DFT results

r2SCAN meta-GGA gives H at an interstitial site in a-SnO2 (charge -1, as a hydroxyl whose O is bonded to Sn at 1.98 Å, Sn at 2.15 Å, with the next O 1.42 Å from H) (remark: a learned potential made the glass; this method's wavenumbers just missed their lab check) an O-H stretching frequency in the harmonic approximation of 2185 cm-1, a d_O-H of 1.049 Å and a H Bader charge of 0.65 e.